| Crystal | Space group | Method | GH [GPa] | Isotropic Young's modulus in the Voigt–Reuss–Hill (VRH) scheme [GPa] | Elastic stiffness constant C11 [GPa] | Elastic stiffness constant C12 [GPa] | Elastic stiffness constant C44 [GPa] | ν (Hill average) |
|---|---|---|---|---|---|---|---|---|
| cubic Hf2NbPt | Fm-3m | MACE-MPA-0 (machine-learned potential) | 78.11 | 207.8 | 297.1 | 157.0 | 83.97 | 0.330 |